Compound, Symmetry, System, Functional, Remark, Result
HfAl, Cmcm, interstitial N next to a vacancy of Hf, DFT-PBEsol, "not checked against measurements; a lower pair with a displaced host atom isn't counted; only metastable, as the same atoms are lower as a pair", "defect formation energy relative to the lowest-energy N site at the Hf-rich limit where a native defect becomes spontaneous 3.62 eV; defect formation energy relative to the lowest-energy N site at the Al-rich limit where a native defect becomes spontaneous 2.46 eV; E_f − E_f,min for N sites at mid-range chemical potentials 3.04 eV"
a free-standing (110) film of 6 cation layers cut from rutile (P42/mnm) TiO2, -, "2×1 cell, bare, doped with 1 Si for Ti per 38 Å² cell, dopants in the second cation layer", r2SCAN on r2SCAN+rVV10 geometries, not checked against measurements, solution energy (taking up α-cristobalite and giving off rutile TiO2) 1.137 eV per Si; change in the vacuum level difference across the slab relative to the undoped slab (surface closer to the dopants minus surface farther away) 0.11 eV
baddeleyite (zirconium(IV) oxide), -, "Sc substitutional on Zr complexed with a Sc substitutional on Zr, charge 0, atom: O with 1 O at 1.48 Å and 2 Sc at 2.10 to 2.26 Å, 2.1 Å from the defect", DFT (r2SCAN), -, O Bader charge q (ground state) -0.70 e; change in O Bader charge relative to the perfect crystal 0.60 e
single Pt adatom on 3% biaxially tensile-strained Mo(110), -, -, r2SCAN+rVV10, -, shortest distance to an Mo atom at the most stable adsorption site 2.52 Å; height above the topmost atom of the clean surface at the most stable adsorption site 1.81 Å; Bader charge in the ground-state adsorption site -0.85 e; absolute Hirshfeld spin moment of the adatom at its most stable site 0.00 μB
gas-phase reaction WCl6 + PH3 → W(PH2)Cl5 + HCl, -, -, ωB97X-D3(BJ), -, "ΔS‡(298 K, 1 bar) relative to separated reactants on the singlet surface -141.9 J/(mol K); ZPVE term in the enthalpy barrier for the singlet channel with respect to infinitely separated reactants 2.7 kJ/mol"
sublimation Al3(CH2SiMe3)6H3(s) → Al3(CH2SiMe3)6H3(g) (CH2SiMe3 has SMILES C[Si](C)(C)[CH2-]), -, "type: molecular crystal, space group: P21/c, Z (primitive): 4, model: ordered (actual crystal disordered)", r2SCAN+rVV10//rev-vdW-DF2, the same calculation in rev-vdW-DF2 missed its lab check on differences between like compounds, static-lattice sublimation energy 160.3 kJ/mol; heat of sublimation at 298 K (approximated as static energy − 2RT) 155.4 kJ/mol
HfO2 (polar orthorhombic Pca2₁) doped with Li on 6.25% of the cation sublattice and charge-balanced by vacancies on 4.69% of O sites, -, "zero stress, one Hf30Li2O61 special quasirandom structure (SQS)", DFT-PBEsol, not checked against measurements, unit-cell dimension a 5.192 Å; lattice constant b 5.027 Å; unit-cell edge c 5.073 Å
zircon-type ZrSiO4, -, "N substitutional on O, net spin moment: 2 μB for charge +3, 1 μB for charge +2, metastable defect configuration for charge +2", HISS, "one charge is never the lowest (negative U); the same atoms are lower as another defect; from an extrapolated curve; such barriers missed their lab check, and real ones can be far lower", "classical thermal barrier for electron capture from the 1D configuration-coordinate model, starting charge state +3 1.49 eV"
H absorbed interstitially just under the (111) surface of Pd, -, "adsorbate density 10.1 H nm⁻² (6/cell), lowest-energy position of the weakest-bound atom for depths from 2.15 to 4.3 Å, remaining adsorbates on the surface", rev-vdW-DF2, -, "maximum displacement d_max of any host atom in response to all H in the supercell 0.10 Å; total strain energy of the substrate in the simulation cell, arising from all its H atoms 0.11 eV"
"Si0.5Ge0.5(100)-(2×1), with one Cl on each dimer atom", -, "etch step (*Ge)GeCl3 → *GeCl + GeCl2(g) (GeCl2 leaving; once the site has reacted with 2 HCl), at the Ge that starts bonded to Cl at 2.15, Cl at 2.15, Cl at 2.16 and Ge at 2.49 Å, whose 2.15 Å bond breaks, whose 2.49 Å bond breaks, 1.22 nm² cell", r2SCAN+rVV10, includes the strain of a crowded layer; may include the relief of strain in an etched pit; one random arrangement of the alloy, "zero-point vibrational energy correction to the reaction energy, products at infinite separation -0.05 eV"
amorphous-phase Ga2O3, -, "Ga atom (bonded to 5 O; to 4 O without the defect; 2.80 Å from the defect) at interstitial H (charge -1; as a hydroxyl; nearest metals Ga at 2.3 Å, Ga at 2.5 Å, Ga at 2.7 Å, Ga at 2.8 Å and Ga at 3.0 Å)", DFT (r2SCAN), such values missed their lab check; a learned potential made the glass; metals trap two of the electrons; includes a lasting rearrangement of the glass, ⁷¹Ga quadrupole coupling C_Q (eQV_zz/h) -21.6 MHz; asymmetry ηQ of the quadrupole coupling tensor 0.31
amorphous Ga-Zn mixed oxide with a molar Ga-to-Zn ratio of 2:1, -, "Ga atom (bonded to 4 O; 3.56 Å from the defect) at an O vacancy with one H 2.6 Å away (charge -1; as H on metal; the missing O was bonded to 3 Ga; the metals nearest to the vacant site are Ga at 1.4 Å, Ga at 1.6 Å, Ga at 2.2 Å, Ga at 3.4 Å and Zn at 3.4 Å)", HSE06 on r2SCAN geometries, such values missed their lab check; a learned potential made the glass; metals trap two of the electrons, ⁷¹Ga quadrupole coupling C_Q (eQV_zz/h) -9.3 MHz
aqueous [Mn(C3H3O4)(H2O)4]⁺, -, "octahedral, sextet, ligand bound by 2 carboxyl O, protonated at carboxyl O; ligand, in any protonation state: malonate", B3LYP-D4/C-PCM with no outer waters, -, shortest distance from Mn to a coordinated carboxyl O atom 2.100 Å; greatest interatomic distance between manganese and a carboxyl oxygen bonded to it 2.225 Å; minimum Mn–O(H2O) bond distance 2.215 Å; maximum Mn–O(water) bond length 2.233 Å
quartz (silicon(IV) oxide), #154, "Ge substitutional on Si complexed with a Zr substitutional on Si, total magnetization (μB): 0 for q = 0, 1 for q = -1", hybrid DFT (HSE06), the same atoms are lower as another defect; the pair isn't bound at some charges; such energies were too low in their lab check, "vertical photoionization energy for electron emission from charge state -1 4.09 eV; vertical PL energy, valence band hole captured by the defect at q = -1 3.73 eV"
bixbyite In2O3, Ia-3, "Zn on In's site, on the In site with 6 O neighbours at a mean 2.19 Å, net spin 1 μB at charge 0 and 0 μB at charge -1, in a metastable form at charge 0", HISS, the same atoms are lower as another defect, ΔQ (0/-1) 3.39 amu^½ Å; maximum displacement of any atom between the q = 0 and q = -1 geometries 0.29 Å
planar-constrained hexagonal h-AlN with 12.5% of the cations replaced by Sr and 12.5% by Si, -, "zero stress, one Al36Sr6Si6N48 special quasirandom structure (SQS)", r2SCAN+rVV10, -, effective coordination number of aluminum 4.1; mean bond length around Al 1.937 Å; effective coordination number of silicon 4.3; mean bond length around Si 1.847 Å; effective coordination number of strontium 4.8; mean bond length around Sr 2.342 Å